Simulation summary

| crystal | space group | system | theory | result |
|---|---|---|---|---|
| Ti$_4$BN$_3$ | Pm$\bar{3}$m, #221 | fixed Zr$_4$BN$_3$ cell | hybrid DFT (HSE06) | density of states within about 0.2 eV of the Fermi level 0.380 states/eV per atom |
| Sn3Si2 | Imm2 | +0.5% uniaxial strain along [010] | DFT (LDA) | density of states within about 0.2 eV of the Fermi level 0.072 states/eV per atom |
| Au$_2$AgSn | Pm, #6 | fixed Au$_2$InSn cell | DFT-PBEsol | density of states within about 0.2 eV of the Fermi level 0.373 states/eV per atom; mean Fermi velocity 8.781 10⁵ m/s; Drude plasma energy (mean over directions) 6.824 eV; resistivity times mean free path, ρλ (mean over directions) 10.86 10⁻¹⁶ Ω m² |
| L21 ScCu$_2$In | - | - | rMS-RPBEl | density of states within about 0.2 eV of the Fermi level 0.360 states/eV per atom; mean Fermi velocity 6.351 10⁵ m/s |